DFT results

When Bi substituting for Sb (site 3 of 4) in In3Al2AsSb4 [C2] (1 in 12) is calculated with r2SCAN+SOC (remark: doubtful: it includes the strain energy of another functional's geometry), the substitution energy E_sub is 0.61 eV.
We ran HISS on a 2D sheet of TaSeTe [P3m1] (2 layers) (remark: doubtful) and found that its work function φ is 4.86 eV.
We ran GGA-PBEsol on the point defect Al_As× (site 1 of 4) in GaAl₆As₇ [I4̄m2] (28-atom cell) and found that its computed energy gap between occupied and unoccupied states is 0.000 eV.
We ran HSE on the (110) surface of Cd2OSe [Cmc21] (7.2 Å film) (remark: doubtful: the cells may differ in a second way, such as a distortion that only some of them made, so their differences needn't come from the stated change) and found that its VBM depth below vacuum is 6.44 eV.
We ran DFT-LDA on Hf2Zn [I4/mmm] (remark: doubtful: it includes the strain energy of another functional's geometry) and found that its ΔH_f is -0.15 eV/atom.
When the point defect Zn_Au (next to 5 Au, 4 Sc and 1 V) in ScVAu₄ [P4/mmm] (1 in 16) is calculated with r²SCAN, the N(E) within ~0.4 eV of E_F is 0.443 states/eV per atom, the spin polarization near the Fermi level is 34.07 %, the M_tot per cell is 7.67 μB and the highest spin magnetic moment among all atomic sites is 2.220 μB.
We ran r²SCAN on Si₅Ge₂CSn₂ [Cm] and found that its average nearest-neighbor distance around Ge (CN = 4) is 2.491 Å and its average nearest-neighbor distance around C (CN = 4) is 2.117 Å.
When a (110) slab of Ti₅Ru [P4/mmm] (8.5 Å film) is calculated with r²SCAN, the work function φ is 4.14 eV.